Computed values

Q: What does DFT (LDA) give for RhCo [P4/mmm] (remark: doubtful: it includes the strain energy of another functional's geometry)?
A: The enthalpy of formation is 0.16 eV/atom.